HSEsol gives Ir4Ni5 [I4/mmm] a calculated band gap of 0.0 eV.

r2SCAN+rVV10 predicts that the (11-20) surface of Ti3MoAl2 [P-3m1] (8.9 Å film) has a calculated band gap of 0.0 eV.

HSE predicts that the (100) surface plane of barium iridium arsenide (BaIr2As2) [I4/mmm, No. 139] (6.1 Å thick film) has a calculated band gap of 0.0 eV.

optPBE-vdW predicts that Li2IrBr5Cl [P1, No. 1] has a calculated band gap of 0.0 eV.